{"compound": "gallium vanadate", "space_group": "I-4, #82", "method": "PBEsol", "lowest zone-center optical phonon frequency (negative if imaginary) [cm-1]": 65.02, "relative permittivity εr (electronic contribution, averaged over directions)": 2.857, "mean long-wavelength refractive index": 1.690, "Δn (ne − no)": 0.009}